DFT results

MACE-MPA-0 (machine-learned potential) predicts that Mo6C5 (C2/m) has a polycrystalline shear modulus in the Voigt-Reuss-Hill approximation of 105.5 GPa, an E_Hill of 278.8 GPa, a Poisson's ratio (Voigt–Reuss–Hill average) of 0.321, an aggregate compressional wave velocity V_P of 6.907 km/s, a polycrystalline shear wave velocity of 3.548 km/s and a θ_D from elastic constants of 524.9 K.
PET-MAD-S 1.6+D3(BJ) (machine-learned potential) gives In5P3As2 (R3m) a polycrystalline shear modulus in the Voigt-Reuss-Hill approximation of 27.23 GPa, an E_Hill of 71.44 GPa, an elastic tensor component C11 of 105.9 GPa, an elastic tensor component C12 of 44.89 GPa, an elastic tensor component C13 of 37.98 GPa and an elastic tensor component C33 of 115.1 GPa.
PET-OMat-S (machine-learned potential) predicts that triclinic Li6Sb2Se3S3 (P1, triclinic) has a polycrystalline shear modulus in the Voigt-Reuss-Hill approximation of 17.13 GPa, an E_Hill of 40.17 GPa, a frequency of the highest optical mode at Γ in the computed cell of 354.8 cm-1, an enthalpy of mixing ΔH_mix from the R-3 end members Li3SbS3 and Li3SbSe3 of 4.261 meV per atom, a Poisson's ratio (Voigt–Reuss–Hill average) of 0.172 and an aggregate compressional wave velocity V_P of 3.614 km/s.
PBEsol predicts that MnZnF2Cl2 (Cmmm) has a polycrystalline shear modulus in the Voigt-Reuss-Hill approximation of 26.15 GPa, an E_Hill of 70.43 GPa and a largest local magnetic moment (spin contribution) of 4.040 μB.
SevenNet-l3i5 (machine-learned potential) gives triclinic Ge3CSi16 (P1, triclinic) a polycrystalline shear modulus in the Voigt-Reuss-Hill approximation of 43.56 GPa, an E_Hill of 111.7 GPa, a frequency of the highest optical mode at Γ in the computed cell of 518.5 cm-1, an enthalpy of mixing ΔH_mix from the Cm end members GeSi4 and CSi4 of 31.64 meV per atom, a Poisson's ratio (Voigt–Reuss–Hill average) of 0.282 and a Vickers hardness (empirical model) of 6.578 GPa.
PET-OMat-S (machine-learned potential) gives hexagonal intermetallic MgLaGa (P-62m, hexagonal) a polycrystalline shear modulus in the Voigt-Reuss-Hill approximation of 30.62 GPa, an E_Hill of 75.75 GPa, an elastic tensor component C11 of 78.17 GPa, an elastic tensor component C12 of 27.61 GPa, an elastic tensor component C13 of 34.24 GPa and an elastic tensor component C33 of 84.31 GPa.
PBE gives rhombohedral GaAlAsSb (R3m, rhombohedral) a polycrystalline shear modulus in the Voigt-Reuss-Hill approximation of 33.92 GPa, an E_Hill of 84.36 GPa, an elastic tensor component C11 of 106.2 GPa, an elastic tensor component C12 of 32.14 GPa and an elastic tensor component C13 of 25.98 GPa.
MACE-MPA-0 (machine-learned potential) gives PtNiGeSi (Pmn21) a polycrystalline shear modulus in the Voigt-Reuss-Hill approximation of 55.79 GPa and an E_Hill of 148.9 GPa.
PET-OMat-S (machine-learned potential) gives tetragonal tantalum vanadium carbide Ta2VC3 (I4/mmm, tetragonal) a polycrystalline shear modulus in the Voigt-Reuss-Hill approximation of 186.4 GPa, an E_Hill of 464.3 GPa, an elastic tensor component C11 of 563.6 GPa, an elastic tensor component C12 of 223.3 GPa, an elastic tensor component C13 of 152.0 GPa and an elastic tensor component C33 of 556.3 GPa.
LDA gives trigonal PbSn2SSe2 (P3m1, trigonal) a polycrystalline shear modulus in the Voigt-Reuss-Hill approximation of 35.89 GPa, an E_Hill of 89.92 GPa, an elastic tensor component C11 of 106.7 GPa, an elastic tensor component C12 of 30.33 GPa, an elastic tensor component C13 of 45.86 GPa and an elastic tensor component C33 of 88.37 GPa.
PET-OMAD-S (machine-learned potential) gives rhombohedral Na2Cd3Se3S (R3m, rhombohedral) a polycrystalline shear modulus in the Voigt-Reuss-Hill approximation of 12.72 GPa, an E_Hill of 34.20 GPa, a frequency of the highest optical mode at Γ in the computed cell of 318.3 cm-1 and an enthalpy of mixing ΔH_mix from the P-43m end members Na2Cd3S4 and Na2Cd3Se4 of -0.725 meV per atom.
PET-OMat-S (machine-learned potential) gives orthorhombic cobalt copper germanide CoCuGe2 (Pmn2_1, orthorhombic) a polycrystalline shear modulus in the Voigt-Reuss-Hill approximation of 38.78 GPa and an E_Hill of 105.0 GPa.
MACE-MPA-0+D3(BJ) (machine-learned potential) gives monoclinic In2Ga3AlSb5As (Cm, monoclinic) a polycrystalline shear modulus in the Voigt-Reuss-Hill approximation of 23.65 GPa, an E_Hill of 61.70 GPa, a frequency of the highest optical mode at Γ in the computed cell of 310.4 cm-1, an enthalpy of mixing ΔH_mix from the Cm end members In2Ga3AlAs6 and In2Ga3AlSb6 of 16.16 meV per atom, a Poisson's ratio (Voigt–Reuss–Hill average) of 0.305 and a Vickers hardness (empirical model) of 3.570 GPa.
Stillinger-Weber (force field) predicts that orthorhombic Zn2SeTe (Pmn2_1, orthorhombic) has a polycrystalline shear modulus in the Voigt-Reuss-Hill approximation of 32.13 GPa and an E_Hill of 84.52 GPa.
As measured, CdTe (F-43m) has a shear modulus of 14.2 GPa, a Young's modulus of 36.52 GPa (cubic), a C11 of 53.3 GPa (zinc blende), a C12 of 36.5 GPa (cubic, single crystal, 300 K, ultrasonic or resonance frequency), a C44 of 19.9 GPa (cubic, single crystal) and a Poisson's ratio of 0.41 (zincblende). PBEsol predicts that cubic cadmium telluride (F-43m, cubic) has a polycrystalline shear modulus in the Voigt-Reuss-Hill approximation of 13.89 GPa, an E_Hill of 37.49 GPa, an elastic tensor component C11 of 52.61 GPa, an elastic tensor component C12 of 35.92 GPa, an elastic tensor component C44 of 19.55 GPa and a Poisson's ratio (Voigt–Reuss–Hill average) of 0.349.
EAM (force field) predicts that L12 PtNi3 has a polycrystalline shear modulus in the Voigt-Reuss-Hill approximation of 70.12 GPa, an E_Hill of 189.4 GPa, an elastic tensor component C11 of 263.0 GPa, an elastic tensor component C12 of 185.1 GPa, an elastic tensor component C44 of 103.9 GPa and a Poisson's ratio (Voigt–Reuss–Hill average) of 0.350.
PBE gives tetragonal lead tin selenide Pb4SnSe5 (I4/mmm, tetragonal) a polycrystalline shear modulus in the Voigt-Reuss-Hill approximation of 27.70 GPa, an E_Hill of 69.61 GPa, an elastic tensor component C11 of 82.84 GPa, an elastic tensor component C12 of 47.73 GPa, an elastic tensor component C13 of 12.26 GPa and an elastic tensor component C33 of 118.1 GPa.
Experiment gives CdS (P63mc) a shear modulus of 15 GPa. Experiment gives CdS (hexagonal, P63mc) a Young's modulus of 42 GPa (polycrystal, 293 K) and a Poisson's ratio of 0.38 (polycrystal, 293 K). PBEsol gives zinc-blende cadmium sulphide (F-43m, cubic) a polycrystalline shear modulus in the Voigt-Reuss-Hill approximation of 17.39 GPa, an E_Hill of 47.71 GPa, an elastic tensor component C11 of 74.46 GPa, an elastic tensor component C12 of 55.65 GPa, an elastic tensor component C44 of 26.22 GPa and a Poisson's ratio (Voigt–Reuss–Hill average) of 0.372.
PET-MAD-S 1.6 (machine-learned potential) predicts that monoclinic Cd2Zn8S8TeSe (Pm, monoclinic) has a polycrystalline shear modulus in the Voigt-Reuss-Hill approximation of 26.98 GPa, an E_Hill of 71.18 GPa, a frequency of the highest optical mode at Γ in the computed cell of 340.9 cm-1 and an enthalpy of mixing ΔH_mix from the R3m end members CdZn4S4Te and CdZn4S4Se of 0.845 meV per atom.
MACE-MPA-0 (machine-learned potential) gives monoclinic intermetallic Ag2Ni2Cd3Sn3 (Pm, monoclinic) a polycrystalline shear modulus in the Voigt-Reuss-Hill approximation of 20.14 GPa, an E_Hill of 54.78 GPa, a frequency of the highest optical mode at Γ in the computed cell of 176.8 cm-1, a Poisson's ratio (Voigt–Reuss–Hill average) of 0.360, an aggregate compressional wave velocity V_P of 3.335 km/s and a polycrystalline shear wave velocity of 1.559 km/s.
PET-OMAD-S+D3(BJ) (machine-learned potential) gives In6P3Sb2As (P31m) a polycrystalline shear modulus in the Voigt-Reuss-Hill approximation of 22.71 GPa, an E_Hill of 60.24 GPa, a frequency of the highest optical mode at Γ in the computed cell of 312.2 cm-1, an enthalpy of mixing ΔH_mix from the P3m1 end members In2PAs and In2PSb of -1.515 meV per atom, a Poisson's ratio (Voigt–Reuss–Hill average) of 0.326 and a Vickers hardness (empirical model) of 3.429 GPa.
GFN1-xTB (tight binding) gives monoclinic Ga3Al2P3As2 (Cm, monoclinic) a polycrystalline shear modulus in the Voigt-Reuss-Hill approximation of 34.44 GPa, an E_Hill of 87.28 GPa, a Poisson's ratio (Voigt–Reuss–Hill average) of 0.267 and a Vickers hardness (empirical model) of 5.200 GPa.
PET-MAD-S 1.6 (machine-learned potential) predicts that Hf3SnS5Se2Te (Cm) has a polycrystalline shear modulus in the Voigt-Reuss-Hill approximation of 26.23 GPa, an E_Hill of 65.41 GPa, a frequency of the highest optical mode at Γ in the computed cell of 313.5 cm-1 and an enthalpy of mixing ΔH_mix from the Cm end members Sn4S5Se2Te and Hf4S5Se2Te of 23.11 meV per atom.
PBE gives L10 PdPt a polycrystalline shear modulus in the Voigt-Reuss-Hill approximation of 58.03 GPa, an E_Hill of 159.4 GPa, a Poisson's ratio (Voigt–Reuss–Hill average) of 0.374, an aggregate compressional wave velocity V_P of 4.206 km/s, a polycrystalline shear wave velocity of 1.889 km/s and a θ_D from elastic constants of 255.0 K.